Y5S7 (C2/m): theory against experiment

Density. Calculations give 4.08 g/cm³ with r²SCAN+rVV10 and 4.04 g/cm³ with r2SCAN. Measurements give 4.09 g/cm³ (x-ray) and 4.1 g/cm³.